Calculated properties

HBr on NH-terminated θ-TaN(0001), a complete NH layer occupying the next N sites, coverage 1.12 per nm², intact; vdW-DF2 (remark: not checked against measurements; an idealized termination; at best metastable, as a reacted form is lower in r2SCAN+rVV10); adsorption energy (negative if bound) -0.27 eV
C15 HfMo2, r2SCAN structure; r²SCAN + Boltzmann transport with a constant mean free path (remark: not checked against measurements); transverse orbital magnetoresistance Δρ/ρ (averaged over three axes, with field times mean free path at 100 T nm) 0.51 %; transverse orbital magnetoresistance Δρ/ρ (averaged over three axes, with field times mean free path at 1000 T nm) 23 %; longitudinal orbital magnetoresistance Δρ/ρ (averaged over three axes, with field times mean free path at 100 T nm) 0.11 %; longitudinal orbital magnetoresistance Δρ/ρ (averaged over three axes, with field times mean free path at 1000 T nm) 3.7 %